Calculated properties

[SCAN] Y2Sc2GaN5 (C2/m) (remark: doubtful: it includes the strain energy of another functional's geometry): formation energy per atom = -1.62 eV per atom
[r2SCAN meta-GGA] monoclinic ordered SnS0.5Se0.5 (Cm, #8) (remark: doubtful: it includes the strain energy of another functional's geometry): formation energy per atom = -0.46 eV per atom